Simulation summary

Within r2SCAN, Cr2WMoN4 (Pmm2) (+0.75% (001) biaxial strain) is found to have a net magnetization of 0.46 μ_B/atom.